Computed values

formula & space group & system & theory & remark & result \\
\hline
RhSi & Pnma & - & r2SCAN & not checked against measurements & bulk ballistic conductance per unit area along [100] at 300 K 0.117 ×10¹⁵ S/m² \\
PtSi & Pnma & - & RPBE on rescaled r2SCAN geometries & not checked against measurements & bulk ballistic conductance per unit area along [001] at 300 K 0.384 ×10¹⁵ S/m² \\
TaN & P-6m2 & - & RPBE on rescaled r2SCAN geometries & not checked against measurements & bulk ballistic conductance per unit area along [0001] at 300 K 0.0280 ×10¹⁵ S/m² \\
Ru2Si & Pnma & - & PBEsol on rescaled r2SCAN geometries & not checked against measurements & bulk ballistic conductance per unit area along [010] at 300 K 0.751 ×10¹⁵ S/m² \\
Ta & Im-3m & - & RPBE on rescaled r2SCAN geometries & not checked against measurements & bulk ballistic conductance per unit area along [111] at 300 K 1.69 ×10¹⁵ S/m² \\
Au & Fm-3m & - & RPBE on rescaled r2SCAN geometries & not checked against measurements & bulk ballistic conductance per unit area along [011] at 300 K 0.873 ×10¹⁵ S/m² \\
Rh & Fm-3m & - & PBEsol on rescaled r2SCAN geometries & not checked against measurements & bulk ballistic conductance per unit area along [100] at 300 K 2.39 ×10¹⁵ S/m² \\
AlPt & P213 & - & PBEsol on rescaled r2SCAN geometries & not checked against measurements & bulk ballistic conductance per unit area along [10-1] at 300 K 0.203 ×10¹⁵ S/m² \\
AlIr & Pm-3m & - & PBEsol + non-self-consistent spin-orbit coupling on rescaled r2SCAN geometries & not checked against measurements & bulk ballistic conductance per unit area along [001] at 300 K 0.326 ×10¹⁵ S/m² \\
Cu3Al & Pmmn & with the a axis shorter than b & r2SCAN & not checked against measurements & bulk ballistic conductance per unit area along [010] at 300 K 0.942 ×10¹⁵ S/m² \\
TaSi2 & P6222 & - & r2SCAN & not checked against measurements & bulk ballistic conductance per unit area along [10-10] at 300 K 0.355 ×10¹⁵ S/m² \\
Mo & Im-3m & - & PBEsol + non-self-consistent spin-orbit coupling on rescaled r2SCAN geometries & not checked against measurements & bulk ballistic conductance per unit area along [10-1] at 300 K 1.22 ×10¹⁵ S/m² \\
Pt & Fm-3m & - & RPBE on rescaled PBEsol geometries & not checked against measurements & bulk ballistic conductance per unit area along [110] at 300 K 2.01 ×10¹⁵ S/m² \\